Computed values

When Rh(CH<sub>2</sub>CHCH<sub>2</sub>)<sub>3</sub>* dissociation to Rh(CH<sub>2</sub>CHCH<sub>2</sub>)<sub>2</sub>(CH<sub>2</sub>CHCH)* + H* on H/Rh(111) with an initial coverage of 5.1 H atoms/nm² (periodic surface cell of 1.57 square nanometres) is calculated with r²SCAN+rVV10//rev-vdW-DF2 (remark: the same calculation in rev-vdW-DF2 missed its lab check on clean surfaces' barriers; the barrier may be far too high, as the path may not begin at the reactant's lowest pose; the barrier may be too low, as DFT didn't follow the whole path; any barrier to entering the layer is left out; the slab's lower magnetic state isn't used), the energy of the transition state relative to the gas-phase reactant is -0.98 eV. We ran DD-r²SCAN on the As<sub>Si</sub>-Cl<sub>C</sub> associate in 4H-SiC (hh configuration (C at an h site, Si at an h site), magnetic moment 1 μB in charge state +1 and 0 μB in charge state 0) (remark: depends on the cell's size; from an extrapolated curve; such barriers missed their lab check, and real ones can be far lower) and found that its classical capture barrier from the configuration-coordinate curves (hole capture at charge 0) is 2.20 eV. When an O atom (bonded to 4 In; 2.68 Å from the defect) at an O vacancy (charge +2; the missing O was bonded to 2 In, 1 Ga and 1 Zn; nearest metals In at 2.0 Å, Ga at 2.1 Å, In at 2.6 Å, Zn at 2.8 Å and Zn at 3.2 Å) in a-InGaZnO (In:Ga:Zn = 3:1:2) is calculated with LAK on r²SCAN geometries (remark: such values missed their lab check; a learned potential made the glass; includes a lasting rearrangement of the glass), the quadrupole coupling C_Q of ¹⁷O is 3.82 MHz. We ran optB88-vdW//rev-vdW-DF2 on the W(110) surface reaction step WCl<sub>5</sub>(s) + AlH<sub>3</sub>Cl(s) → WHCl<sub>5</sub>(s) + AlH<sub>2</sub>Cl(s), with (s) denoting an adsorbed surface species (remark: the same calculation in rev-vdW-DF2 missed its lab check; the path's real top is probably higher; only an estimate, as no saddle converged; the top lies below the separated reactants or products) and found that its activation barrier from the separately adsorbed reactants is 0.82 eV. We ran transition-state theory on r²SCAN+rVV10 on one H2 molecule in amorphous-phase Y<sub>2</sub>O<sub>3</sub> (at one cell's bottleneck, in a ring of 4 Y and 4 O atoms, centred 1 Å from the nearest atom of the undisturbed glass, closest contact H to O 1.61 Å) (remark: not checked against measurements; a learned potential made the glass; bonds of the glass change; for the intact gas, which may also react with the glass; uncertain by an order of magnitude or more; a real film may be far more permeable) and found that its log10 of the permeability in mol/(m s Pa) (that cell's, dilute gas, 25 °C) is -41.3, its log10 of the permeability in mol/(m s Pa) (that cell's, dilute gas, 200 °C) is -31.0 and its log10 of the permeability in mol/(m s Pa) (that cell's, dilute gas, 400 °C) is -25.8. We ran HSE06 on r²SCAN geometries on an In atom (bonded to 6 O; 3.76 Å from the defect) at an O vacancy holding one H (charge +1; as H on metal; the missing O was bonded to 3 Ga; nearest metals Ga at 1.9 Å, Ga at 2.1 Å, Ga at 2.4 Å, Ga at 3.4 Å and Ga at 3.6 Å) in amorphous In-Ga oxide (In:Ga = 1:5) (remark: such values missed their lab check, which had only other elements; a learned potential made the glass; includes a lasting rearrangement of the glass) and found that its quadrupole coupling C_Q of ¹¹⁵In is -140 MHz. We ran r²SCAN+rVV10 on r²SCAN geometries on one impact of a neutral 25 eV He atom on H/Si(100)-(2×1) (two H per dimer, one on each atom) (normal incidence, aimed 0.1 Å from the highest Si atom, on a line passing 0.58 Å from an H 1.4 Å above the top and 0.10 Å from an Si at the top, slab at 0 K, at the moment of greatest force on the projectile) (remark: not checked against measurements; one trajectory, not a mean) and found that its potential energy (relative to the slab at rest and the projectile far away) is 12.47 eV. We ran TASK on r²SCAN+rVV10 geometries on the Al(001)/BaTiO<sub>3</sub>(001)/SrRuO<sub>3</sub>(001) capacitor, listed top to bottom, with SrO-ended SrRuO<sub>3</sub> and tetragonal P4mm BaTiO<sub>3</sub>, in short circuit (17 cation planes with TiO<sub>2</sub> terminal layers, cubic perovskite SrRuO<sub>3</sub> plus fcc Al taking the film's in-plane lattice constant, abrupt single-domain, final polarization downward from spontaneous switching of the opposite starting polarity) (remark: not checked against measurements; an electrode reconstructed; carriers spilled into the film in r2SCAN+rVV10, so barriers and fields reflect a pinned band edge, not the interface) and found that its out-of-plane electric field in the film (negative if it opposes the polarization) is 1.4 MV/cm. We ran optB88-vdW//rev-vdW-DF2 on atomic I adsorbed on Si-terminated tetragonal WSi<sub>2</sub>(112) precovered with 5.6 I per nm² (periodic surface cell of 1.24 square nanometres) (remark: the same calculation in rev-vdW-DF2 missed its lab check on clean surfaces; the surface itself rearranges; the layer rearranges into a higher form than its reference, and a lower one may exist; the layer has a lower arrangement that the search missed; may include a further rebuilding of the surface) and found that its adsorption energy (negative if bound) is -1.66 eV and its change in adsorption energy from the clean surface (positive if weaker) is 1.09 eV. When F on O's site next to Sc on Hf's site in HfO2 (space group Pca21) (charge -1, spin 1/2, on the O site with 3 Hf at a mean 2.10 Å, about C1 symmetry, nucleus: F with 1 Sc at 2.14 Å and 2 Hf at 2.18 to 2.32 Å, part of the defect, 2.32 Å from the atom with the most spin) is calculated with HSE06 hybrid DFT (remark: this charge is never the stable one; the electron may be partly the host's own; in a test radical the isotropic part was over 25% off the all-electron value), the principal ¹⁹F hyperfine value (smallest in size) is 236 MHz, the principal ¹⁹F hyperfine value (middle in size) is 236 MHz, the principal ¹⁹F hyperfine value (largest in size) is 336 MHz and the core-polarization part of the isotropic ¹⁹F hyperfine coupling is -16.9 MHz. We ran HSE06 hybrid DFT on the Al<sub>Ga</sub>-Li<sub>Ga</sub> associate in gallium nitride (GaN) (charge 0, spin 1, about C1 symmetry, nucleus: Ga with 4 N at 1.92 to 1.94 Å, 1.94 Å from the atom with the most spin) (remark: the isotropic part lacks core polarization) and found that its principal ⁶⁹Ga hyperfine value (smallest in size) is -51.1 MHz, its principal ⁶⁹Ga hyperfine value (middle in size) is -52.7 MHz and its principal ⁶⁹Ga hyperfine value (largest in size) is -53.7 MHz. We ran HSE06 hybrid DFT on As on B's site next to As on B's site in cubic BAs (space group F-43m) (in its lowest form at each charge) (remark: not checked against measurements) and found that its transition level above the valence band top at a hydrostatic volume change of -1.5% (+1/0) is 0.987 eV, its transition level above the valence band top at a hydrostatic volume change of +1.5% (+1/0) is 0.994 eV, its transition level above the valence band top at -1% strain under uniaxial stress along [110] in the most favourable orientation (+1/0) is 0.919 eV and its transition level above the valence band top at +1% strain under uniaxial stress along [110] in the most favourable orientation (+1/0) is 0.952 eV. When interstitial oxygen near the interface between amorphous Al<sub>2</sub>O<sub>3</sub> and the underlying amorphous SiO<sub>2</sub> (4.7 Å from interface 1 in a-Al<sub>2</sub>O<sub>3</sub>, coordinated by 2 Al and 1 O in the +1 charge state and by 3 Al in the -2 charge state) is calculated with TASK (remark: one site in one model; the glass itself may hold the carrier; includes a wider rearrangement of the stack; the defect moves or rebonds away from this site; not converged with the cell's size; its depth differs with its charge; the same calculation in HSE06 missed its lab check), the transition level above valence band of amorphous Al2O3 (0/-2) is 0.94 eV. When Tc on Zr's site in monoclinic ZrO2 (space group P21/c) (charge -3, spin 1, about C1 symmetry) is calculated with DD-PBE0 on HSE06 geometries (remark: this charge is never the stable one; the ground state is unsure), the net spin on all the O atoms is 0.29 electrons, the net spin on all the Tc atoms is 1.84 electrons and the net spin on all the Zr atoms is -0.13 electrons. When Fe on Ge's site in rutile GeO2 (space group P42/mnm) (charge -1, spin 5/2, about D2h symmetry, nucleus: O with 2 Ge at 1.84 to 1.85 Å and 1 Fe at 1.96 Å, 1.96 Å from the atom with the most spin, mean of 4 alike) is calculated with r²SCAN on HSE06 geometries (remark: in a test radical the isotropic part was over 25% off the all-electron value), the isotropic ¹⁷O hyperfine coupling a is -15.1 MHz and the axial ¹⁷O hyperfine coupling b (A∥ = a + 2b) is -2.56 MHz. We ran r2SCAN meta-GGA on P4̅m2 InAlP<sub>2</sub> with Ge at 1.4×10²¹ cm⁻³ on 6.25% of P sites (ordered alloy, neutral dopants in a periodic supercell, undoped r2SCAN lattice parameters, without SOC) (remark: not checked against measurements) and found that its shift on doping of the lowest level into which the valence band edge splits (minority spin) is -0.567 eV, its spectral weight of the lowest level into which the valence band edge splits (minority spin) is 8 %, its shift on doping of the second-lowest level into which the valence band edge splits (minority spin) is -0.354 eV, its spectral weight of the second-lowest level into which the valence band edge splits (minority spin) is 16 %, its shift on doping of the third-lowest level into which the valence band edge splits (minority spin) is 0.254 eV and its spectral weight of the third-lowest level into which the valence band edge splits (minority spin) is 41 %. When a C atom (in a molecule with no bond to the surface; bonded to H and 2 C) of intact adsorbed 2,2,6,6-tetramethyl-3,5-heptanedione (enol) on hydroxylated α-Al<sub>2</sub>O<sub>3</sub>(0001) surface with 15.3 bridging OH groups per nm² (surface coverage 0.73 nm⁻²) is calculated with r²SCAN ΔSCF on r²SCAN+rVV10 geometries (remark: its lab check passed, but had no case like this), the core-level C 1s binding energy (from the vacuum level of the adsorbate-free surface, calibrated to one measured line) is 289.40 eV. When the reaction Ni(CH3C(O)CHC(CH2)O)(acac)* → Ni(acac)* + CH3C(O)CHC(CH2)O* on Al-terminated NiAl(100) (acac: acetylacetonate) is calculated with optB88-vdW//rev-vdW-DF2 (remark: this method puts whole depositions too far uphill), the reaction energy (each species adsorbed separately) is -1.15 eV. We ran r2SCAN meta-GGA on an In atom (bonded to 5 O; 3.93 Å from the defect) at an O vacancy holding one H (charge -1; as H on metal; the missing O was bonded to 1 In, 1 Ga and 1 Zn; nearest metals Ga at 1.5 Å, Zn at 1.9 Å, In at 2.0 Å, Zn at 3.4 Å and Zn at 3.7 Å) in a-InGaZnO (In:Ga:Zn = 2:1:2) (remark: not checked against measurements; a learned potential made the glass; it may ionize in a larger cell; metals trap two of the electrons, and in HSE06 such forms are almost never as stable as charge +1; without the cell's charged background, about 0.2 eV higher per unit of positive charge; with the core hole its sign may differ) and found that its initial-state In 1s binding-energy shift (relative to its element's mean in the defect-free film) is 0.49 eV and its initial-state In 1s binding-energy shift (relative to the same atom without the defect) is -0.01 eV. When the band of the O-H stretch of OH bonded to Ru and Si (one mode per cell) at the reacting site before the step O-Ru(C5H5)* + H2O + H2O → O-Ru(OH)* + CpH + H2O (earlier: RuCp2 binds at O-H and loses Cp as CpH) on (101)-oriented alpha-cristobalite SiO<sub>2</sub> with 4.9 Q3 Si-OH surface sites per nm² (slab model with a cell area of 1.6 nm²) is calculated with r²SCAN+rVV10, the mean length of the stretching bonds is 0.963 Å and the Cartesian force constant between the bond's two atoms (along the bond) is 48.7 eV/Å². When Zn at the Σ11 (332) symmetric tilt boundary about [1-10] in fcc Cu (replacing Cu, 3.34 solute atoms per nm²) is calculated with LAK + Landauer transport (remark: the same calculation in r2SCAN missed its lab check on pure metals' clean boundaries; may not be converged), the specific resistance added to the clean boundary's is 0.005 fΩ m², the specific resistance is 0.191 fΩ m², the mean electron reflection probability is 17.7 % and the Landauer conductance per area is 0.9227 ×10¹⁵ S/m². When solution-phase oxidation of the Si-Si linkage of SiH<sub>3</sub>-SiH<sub>3</sub> (a molecular cluster representing silicon) by HO<sub>2</sub>⁻ in water (1 M etchant, +6 explicit H2O, multi-step oxidation) is calculated with ωB97M-V/SMD//B3LYP-D4 (remark: this method missed its lab check), the gas-phase electronic part of the Gibbs energy barrier at 25 °C is -40.7 kJ/mol, the continuum solvation part of the Gibbs energy barrier at 25 °C is 53.3 kJ/mol, the zero-point part of the Gibbs energy barrier at 25 °C is 5.9 kJ/mol, the thermal enthalpy part of the Gibbs energy barrier at 25 °C is 2.5 kJ/mol and the entropic (-TΔS) part of the Gibbs energy barrier at 25 °C is 42.8 kJ/mol. When the band of the in-plane vibration of H bonded to three Mo (mixed with the up-and-down vibration of H bonded to three Mo; 2 modes per cell) at the reacting site after the step OH* → O* + H* (earlier: OH is adsorbed alone) on bare Mo(110) (1.1 nm² cell) is calculated with DFT (PBEsol) (remark: not checked against measurements; the product may have lower forms), the infrared intensity (per cell, field normal to the surface) is 0.2 km/mol. We ran RPBE-D3//r²SCAN+rVV10 on GaMe3 adsorbed on diamond(111), with one H on each top C atom (molecular adsorption, coverage 1.14 nm⁻²) (remark: not checked against measurements) and found that its adsorption energy (negative if bound) is -0.43 eV.